Simulation summary

We ran Boltzmann equation in PET-MAD, on a structure that the potential relaxed and DFT didn't on Sr2HgTeO6 in No. 14 (temperature: 300) and found that its average lattice thermal conductivity at 300 K from the Boltzmann transport equation with a machine-learned potential is 1.68 W/mK, its lattice thermal conductivity along the most conductive direction at 300 K from the Boltzmann transport equation with a machine-learned potential is 1.99 W/mK, its LTC in the most thermally resistive direction at 300 K from the phonon Boltzmann equation with MLIP force constants is 1.43 W/mK, its MLIP-based Boltzmann-transport lattice thermal conductivity anisotropy (highest/lowest direction) at 300 K is 1.40, its mean phonon thermal conductivity κ_ph at 300 K for isotopically pure material (Boltzmann transport, machine-learned force field) is 1.68 W/mK and its MLIP-predicted mean relative line width of the phonon modes at 300 K from the Peierls-Boltzmann equation is 3.6 %.
When MgCdSnSe4 in No. 62 is calculated with DFT (r2SCAN), the magnetic moment is 0.00 μ_B/atom.
We ran r2SCAN+rVV10 on Zn2AlTeCl5 in P1 and found that its volume per atom is 27.2 Å^3/atom.
We ran r2SCAN+rVV10 on Ca2TiSiO6 in No. 225 and found that its mass per unit volume is 4.14 g/cc, its E_hull (compound itself excluded from the hull) is 62 meV/atom and its E_coh is 6.48 eV/atom.
We ran r2SCAN+rVV10, from the optical spectrum on CaIn2Te in P4/mmm and found that its plasma frequency ω_p of the free electrons is 5.03 eV.
We ran DFT (r2SCAN) on SrHf4(PO4)6 in No. 148 and found that its ε_∞ is 2.79, its lowest zone-center optical phonon frequency is 44 1/cm and its max. Gamma-point phonon frequency (incl. LO/TO splitting) is 1241 1/cm.
We ran r2SCAN+U on Li3Fe2O5 in No. 12 and found that its formation enthalpy is -1.89 eV/atom.
We ran r2SCAN+rVV10 on MgHfCr4Ga2 in P4/mmm and found that its DOS effective mass of electrons m_de is 3.18 m0, its effective electron mass m_n* in the direction of lowest mass is 1.00 m0, its heaviest principal electron mass is 1.27 m0, its CB to CB+1 separation ΔE at the CBM k-point is 0.15 eV, its hole DOS mass is 1.44 m0 and its m_h* along the lightest direction is 0.92 m0.